We ran r2SCAN+rVV10 on ScTi4P5 (P63/mmc) and found that its volume per atom is 15.9 Å3/atom.
We ran r2SCAN+rVV10 on As1 O4 W1 (P1) and found that its volume per atom is 15.0 Å3/atom.
When BaCaS2 (Pmmn) is calculated with r2SCAN, the volume per atom is 28.1 Å3/atom.
We ran r2SCAN on B2 Be1 Hf1 (Pnma) and found that its volume per atom is 9.9 Å3/atom.
When Pt2Au2ZrO5 (C2/m) is calculated with r2SCAN, the volume per atom is 14.4 Å3/atom.
When F2 Nb1 O4 V1 (P1) is calculated with r2SCAN+rVV10, the volume per atom is 12.7 Å3/atom.
When Cd1 Cu3 Mn1 O6 Sb1 (C2) is calculated with r2SCAN+U, the volume per atom is 13.4 Å3/atom.
When Al2 O4 V1 (Imma) is calculated with r2SCAN+U, the volume per atom is 9.6 Å3/atom.